[r²SCAN+rVV10 shifted to the HSE06 gap] CaLa2Se4 (space group I-42d, no. 122): calculated absorption onset relative to the band gap = 0.23 eV, direct absorption onset at α = 10 μm⁻¹ = 3.14 eV, absorption coefficient at 589 nm from direct transitions = 0.00 per μm, theoretical maximum power conversion efficiency of a 0.5 μm thick solar cell from direct absorption = 7.0 %
[r2SCAN meta-GGA] Rb2CmTe3O12 (space group C2/m, no. 12): ΔEf = -1.59 eV per atom
[r2SCAN meta-GGA] Sc2PtAuGa4 (space group Amm2, no. 38): imaginary part of the interband dielectric function at 3 eV = 15, imaginary part of the interband dielectric function at 5 eV = 8.6
[r2SCAN meta-GGA] GdAg2 (space group I4/mmm, no. 139): ρ × λ (worst axis) = 22.5 ×10⁻¹⁶ Ω m²